{"compound": "potassium thiogallate", "space_group": "C2/c, monoclinic", "method": "r²SCAN", "total (electronic + ionic) dielectric constant": 12.6}
{"compound": "conichalcite calcium copper arsenate hydroxide", "method": "r²SCAN", "root-mean-square displacement of calcium atoms along a at 298 K [angstrom]": 0.090, "RMS atomic displacement (Ca, b axis, 298 K) [angstrom]": 0.088, "rms thermal displacement of Ca atoms parallel to c at 298 K [angstrom]": 0.083, "root-mean-square displacement of copper atoms along a at 298 K [angstrom]": 0.069, "RMS atomic displacement (Cu, b axis, 298 K) [angstrom]": 0.082, "rms thermal displacement of Cu atoms parallel to c at 298 K [angstrom]": 0.099}